First-principles data

PET-OMat-S (machine-learned potential) gives VAg$_4$ (#12) an E$_f$ of 0.2 eV atom⁻¹.

LDA predicts that K$_2$BaSiSe$_4$ (#121) (remark: doubtful: it includes the strain energy of another functional's geometry) has an E$_f$ of -1.1 eV atom⁻¹.